DFT results

With transition-state theory on optB88-vdW//r²SCAN+rVV10, we obtain for trichloro(cyclopentadienyl)hafnium adsorbed on a full inhibitor layer of acetic acid (bound by AcOH → C2H3O2* + ½ H2; 6.7 per nm²), less one molecule per cell, on clean Cu(111) (A = 1.48 nm² per cell) (remark: not checked against measurements; the adsorbed precursor has a lower state, perhaps behind a barrier; with estimated vibrations) a log10 of the molecular desorption rate constant in s⁻¹ at 150 °C of 11.6 and a log10 of the molecular desorption rate constant in s⁻¹ at 250 °C of 12.8.
With transition-state theory on r²SCAN+rVV10, we obtain for Mo(CO)6 adsorbed on α-cristobalite SiO2(101) surface with 4.9 Si-H groups per nm² (A = 1.63 nm² per cell) (remark: not checked against measurements) a log10 of the molecular desorption rate constant in s⁻¹ at 150 °C of 12.9.
With transition-state theory on optB88-vdW//r²SCAN+rVV10, we obtain for Mo(CO)6 adsorbed on a full inhibitor layer of methanesulfonic acid (bound by MeSO3H → CH3SO3* + ½ H2; 5.6 per nm²) on clean (100)-oriented TiN surface (A = 1.78 nm² per cell) (remark: not checked against measurements; with estimated vibrations) a log10 of the molecular desorption rate constant in s⁻¹ at 150 °C of 12.2 and a log10 of the molecular desorption rate constant in s⁻¹ at 250 °C of 13.0.
Calculations on Mo(CO)6 adsorbed on m-HfO2(-111) with surface chlorine in both bridging (6.9 nm⁻²) and terminal (2.3 nm⁻²) positions (A = 1.31 nm² per cell) with transition-state theory on HSE06-D3(BJ)//r²SCAN+rVV10 (remark: not checked against measurements; includes the strain of a crowded layer) yield a log10 of the molecular desorption rate constant in s⁻¹ at 150 °C of 10.7, a log10 of the molecular desorption rate constant in s⁻¹ at 250 °C of 11.9, a log10 of the molecular desorption rate constant in s⁻¹ at 350 °C of 12.6 and a log10 of the molecular desorption rate constant in s⁻¹ at 450 °C of 13.2.